According to HSE06+D3(BJ), HfH2SeS (C2/m) has a calculated band-gap energy of 1.28 eV.